DFT results

Q: What does PET-OMAD-S (machine-learned potential) give for SrRh2P2 (I4/mmm, no. 139)?
A: The compression modulus is 82 GPa.